Computed values

formula, system, functional, remark, result
tetragonal TiSb2(110)/cubic GeTe(100) interface, -, r²SCAN+rVV10 with HSE06 band edges, this method failed a lab check: a barrier's change between two metals on one substrate, n-type SBH 0.47 eV; p-type SBH -0.18 eV
hexagonal Tc(0001)/orthorhombic YFeO3(110) interface, -, r²SCAN+rVV10 with HSE06 band edges, this method failed a lab check: a barrier's change between two metals on one substrate, n-type SBH 1.02 eV; p-type SBH 2.61 eV
Zn contact on CdZnTe2(110), -, r²SCAN with HSE06 band edges, this method failed a lab check: a barrier's change between two contacts on one III–V crystal; this method failed a lab check: a barrier's change between two nitrides or other such compounds on Si or Ge, n-type SBH 0.68 eV; p-type SBH 0.80 eV
ReO3 contact on 6H-SiC(000-1), -, r²SCAN with HSE06 band edges, this method failed its lab check, n-type SBH 1.48 eV; p-type SBH 1.43 eV
Al(001)/GaAs(001) interface with As termination and Sn on the Ga site, 1.56×10¹⁴ per cm², DFT-HSE06, an idealized interface; the same calculation in r2SCAN failed its lab check on Si and Ge, ΦBn 0.15 eV; p-type SBH 1.20 eV
YZn contact on 6H-SiC(000-1), -, r²SCAN with HSE06 band edges, this method failed its lab check, n-type SBH 1.97 eV; p-type SBH 0.94 eV
TiPdGe contact on Si(001), -, r²SCAN with HSE06 band edges, this method failed its lab check, n-type SBH 0.26 eV; p-type SBH 0.86 eV
TaRu contact on AlP(001), -, r²SCAN with HSE06 band edges, this method failed its lab check, n-type SBH 1.09 eV; p-type SBH 1.17 eV